According to HSE06, a Si vacancy with added 2 H near the interface of nitrided SiO2 on 4H-SiC(11-20) (2.2 Å into the 4H-SiC from interface 1) (remark: one site in one model; the defect moves or rebonds away from this site) has a spin-only total magnetic moment of the supercell, charge state +2 of 0.00 Bohr magnetons.